tetragonal Nb$_4$N$_3$ (space group I4/mmm), O interstitial defect, kick-out configuration with O on the N site, in equilibrium with 1 bar O$_2$, provided no compound precipitates
functional: PBEsol on rescaled r2SCAN geometries
remark: not checked against measurements; the lowest interstitial has a host atom off its site, which may take a high barrier to reach; in the undisturbed crystal it would dissolve less, bind to vacancies more strongly and perhaps move faster; beyond the dilute limit, so only a formal value
log10 of the solubility in O atoms per host atom (100 °C): 31.5
log10 of the solubility in O atoms per host atom (400 °C): 15.5
log10 of the solubility in O atoms per host atom (800 °C): 8.1

TaSi2 (space group P6222), interstitial O, under 1 bar of O2, if no compound forms
functional: PBEsol on rescaled r2SCAN geometries
remark: not checked against measurements
log10 of the solubility in O atoms per host atom (100 °C): -3.8
log10 of the solubility in O atoms per host atom (400 °C): -4.2
log10 of the solubility in O atoms per host atom (800 °C): -4.2

trigonal W$_2$C (space group P$\bar{3}$1m), O interstitial defect, 1 bar O$_2$ atmosphere, in the absence of compound formation
functional: DFT (r2SCAN)
remark: not checked against measurements
log10 of the solubility in O atoms per host atom (800 °C): -2.8

NbC (space group Fm-3m), interstitial O, O takes a site of C and pushes that atom out, under 1 bar each of H2O and H2, if no compound forms
functional: RPBE on rescaled r2SCAN geometries
remark: not checked against measurements; the defect's cell may have distorted, which slightly raises its energy
log10 of the solubility in O atoms per host atom (100 °C): -54.7
log10 of the solubility in O atoms per host atom (400 °C): -30.6
log10 of the solubility in O atoms per host atom (800 °C): -19.2